First-principles data

Calculations on C substituting for N (site 1 of 6) in In$_{2}$Ga$_{3}$YN$_{6}$ (P3m1) (16.7% C) with DFT-PBEsol (remark: doubtful) yield a total spin magnetic moment of the cell of 0.210 μB and a max. atomic spin moment m$_{s}$ of 0.095 μB.
With DFT-PBE, we obtain for a neutral Al interstitial in wurtzite AlN (P63mc) (36-atom cell) (remark: doubtful: the moment doesn't fit the electron count, so bands are partly filled on this k-mesh) a total spin magnetic moment of the cell of 0.710 μB and a max. atomic spin moment m$_{s}$ of 0.031 μB.
Calculations on Nb substituting for Ti in cubic perovskite strontium titanium trioxide (1 in 8) with LAK (remark: doubtful) yield a total spin magnetic moment of the cell of 0.010 μB and a max. atomic spin moment m$_{s}$ of 0.003 μB.
Calculations on a neutral O vacancy (next to 2 Ta) in YTaO4 (I-4m2) (30-atom cell) with optB88-vdW (remark: doubtful) yield a total spin magnetic moment of the cell of 0.214 μB and a max. atomic spin moment m$_{s}$ of 0.054 μB.